First-principles data

Ti2Se3 (titanium selenide) (R-3c)
functional: GFN1-xTB (tight binding)
remark: without LO-TO splitting
top optical phonon: 260 cm-1

ZrNi2B2 (I4/mmm)
functional: MACE-MPA-0 (machine-learned potential)
volume: 10.5 Å³/atom

TiMo3N4 (titanium molybdenum nitride) (P-6m2)
functional: HSE06
density of states within about 0.2 eV of the Fermi level: 0.317 states/eV per atom

lead diselenide (PbSe2) (I4/mcm)
functional: AM05
volume: 26.5 Å³/atom

ZrTiSn2C4 (P3m1)
functional: optPBE-vdW
volume: 15.9 Å³/atom

Sr-Y-Pt-Zn compound SrYPt2Zn2 (P-3m1)
functional: PET-OMat-S (machine-learned potential)
bulk modulus: 68 GPa

V-Nb-Ru compound V3NbRu2 (P4/mmm)
functional: r²SCAN+SOC
volume: 14.1 Å³/atom

Zr-Ni-Ga compound ZrNi4Ga (F-43m)
functional: GGA-PBEsol
density of states within about 0.4 eV of the Fermi level: 0.809 states/eV per atom
shear modulus (Hill average): 67.28 GPa
Young's modulus (Hill average): 180.7 GPa
elastic constant C11: 259.4 GPa
elastic constant C12: 158.2 GPa
elastic constant C44: 81.41 GPa